DFT results

Compound  Theory  Remark  Single-path hop rate of a step-attached adatom along the step foot at 25 °C [s⁻¹]  Single-path hop rate of a step-attached adatom along the step foot at 100 °C [s⁻¹]  Single-path hop rate of a step-attached adatom along the step foot at 250 °C [s⁻¹]  Single-path hop rate of a step-attached adatom along the step foot at 400 °C [s⁻¹]
single Cr adatom at an A step (with a square microfacet) of Co(0001)  transition-state theory on r²SCAN+rVV10 with RPBE's prefactor  this method missed its lab check on barriers; functionals disagree on its spin  1.3e+09  6.4e+09  3.9e+10  1e+11
single Cu adatom at an A step (with a square microfacet) of Zr(0001)  transition-state theory on RPBE with PBEsol's prefactor  the same calculation in r2SCAN+rVV10 missed its lab check on barriers; the slab's magnetism may be an artefact  2.8e+06  4.5e+07  1.1e+09  6.5e+09
a single Pt adatom at an A step (with a square microfacet) of Rh(111)  transition-state theory on r²SCAN+rVV10 with PBEsol's prefactor  this method missed its lab check on barriers; the slab's magnetism may be an artefact  18  3300  1.3e+06  3.4e+07
a single Ta adatom at an A step (with a square microfacet) of Re(0001)  transition-state theory on r²SCAN+rVV10  this method missed its lab check on barriers  350  35000  6.5e+06  1.2e+08
adsorbed Pd monomer at a type-B step (triangular microfacet) on Ru(0001)  transition-state theory on RPBE with PBEsol's prefactor  the same calculation in r2SCAN+rVV10 missed its lab check on barriers  59000  1.8e+06  9e+07  7.8e+08
a single Pd adatom at a close-packed step of Mo(110)  transition-state theory on PBEsol with r²SCAN+rVV10's prefactor  the same calculation in r2SCAN+rVV10 missed its lab check on barriers  3.1e+06  4.5e+07  9.4e+08  5.1e+09